Calculated properties

Calculations on a sheet of ZrNbSe4 (P2/m) (1 layer) with rVV10 (remark: doubtful) yield a workfunction of 5.2 eV.
Calculations on the CaRuIrSi₂(100) surface (I4̄m2) (4.1 Å thick) with HSE12s yield a workfunction of 4.3 eV.
With optB86b-vdW, we obtain for the UCu₂Ge₂(100) surface (I4/mmm) (7.9 Å thick) (remark: doubtful) a workfunction of 4.2 eV.
With HSE06, we obtain for the NiAu₅(100) surface (C2/m) (4.4 Å thick) (remark: doubtful: the cell's symmetry or starting geometry may have kept it from a lower structure) a workfunction of 5.0 eV.
With optPBE-vdW, we obtain for the TaNiGa(112̄0) surface (P6̄m2) (8.2 Å thick) a workfunction of 4.8 eV.
Calculations on the NaMoF₆(001) surface (Fm3̄m) (12.6 Å thick) with PBEsol yield a workfunction of 5.4 eV.
Calculations on the (10-11) surface of LiCo6Ge6 (P6/mmm) (3.7 Å film) with HSE06 yield a workfunction of 4.7 eV.
Calculations on a (100)-oriented film of BaPdSn₃ (with a thickness of about 10 Å) with r2SCAN yield a workfunction of 3.8 eV.
Calculations on the TiCoAl₄(010) surface (Amm2) (7.8 Å thick) with PBEsol yield a workfunction of 4.3 eV.
Calculations on the Pt₅Al(110) surface (P4/mmm) (3.9 Å thick) with r2SCAN yield a workfunction of 5.5 eV.
Calculations on the (010) surface of W5Ag3 (Immm) (11.3 Å film) with PBEsol yield a workfunction of 5.1 eV.
With HSE06, we obtain for the V₃Cr₄(112̄0) surface (R3m) (4.0 Å thick) a workfunction of 4.6 eV.
With r2SCAN, we obtain for the La₆IrCo(101̄0) surface (R3̄) (5.9 Å thick) a workfunction of 2.6 eV.
Calculations on the TaNb₂Mo₃(010) surface (Amm2) (9.6 Å thick) with r2SCAN+SOC yield a workfunction of 3.8 eV.
With HSE06, we obtain for the ZrInAl₂(100) surface (I4̄m2) (8.0 Å thick) a workfunction of 4.2 eV.
With r2SCAN+D3(BJ), we obtain for a sheet of TiV2Se6 (C2/m) (1 layer) a workfunction of 5.5 eV.
Calculations on the (11-20) surface of LaScNi2Si2 (P-3m1) (8.2 Å film) with r2SCAN yield a workfunction of 3.8 eV.
Calculations on the BaMnFeP₂(100) surface (I4̄m2) (7.6 Å thick) with LDA yield a workfunction of 3.4 eV.
With HSEsol, we obtain for the (110) surface of Ti2PdCu2 (P4/nmm) (6.7 Å film) a workfunction of 4.5 eV.
Calculations on a (100)-oriented film of LaIrAl₃ (thickness ≈ 9 Å, In substituted for the outermost Al) with rev-vdW-DF2 yield a workfunction of 4.1 eV.
Calculations on the URh₂Ge₂(100) surface (P4/nmm) (8.3 Å thick) with rVV10 (remark: not the ground state) yield a workfunction of 4.4 eV.
With r2SCAN, we obtain for the SrRh₂(101̄0) surface (P6₃/mmc) (9.3 Å thick) a workfunction of 2.5 eV.
Calculations on the ZrAgAl(100) surface (Cmcm) (9.3 Å thick) with LDA yield a workfunction of 3.4 eV.
Calculations on the BaAuSn(112̄0) surface (P6̄m2) (7.3 Å thick) with HSE06 yield a workfunction of 3.4 eV.
Calculations on the Ba₂RuO₂Se₂(010) surface (C2/m) (6.0 Å thick) with HSE06 (remark: doubtful) yield a workfunction of 3.1 eV.
Calculations on the MgZrIrAl(110) surface (F4̄3m) (9.0 Å thick) with vdW-DF-cx yield a workfunction of 3.2 eV.
Calculations on the ScNi₈P₂(001) surface (C2/m) (13.4 Å thick) with r2SCAN+rVV10 yield a workfunction of 4.7 eV.
Calculations on a substitutional antimony impurity at the tellurium site in a sheet of TaWS₃Te (1-in-6 replacement) with PBEsol (remark: doubtful) yield a workfunction of 5.7 eV.
With r2SCAN+rVV10, we obtain for the CaNiAsN(100) surface (P4/nmm) (5.5 Å thick) a workfunction of 3.2 eV.
With PBEsol, we obtain for the MgSc₂Pd₃(110) surface (P4/mmm) (9.3 Å thick) a workfunction of 3.8 eV.
With rev-vdW-DF2, we obtain for a freestanding sheet of CoRe₂O₈ (P3̄m1) (2 ML) a workfunction of 7.0 eV.
Calculations on a (10-11) film of MgPd6Ga8 (about 12 Å thick (on the ordered crystal's own axes), with Sn for the outermost Ga) with PBEsol yield a workfunction of 4.6 eV.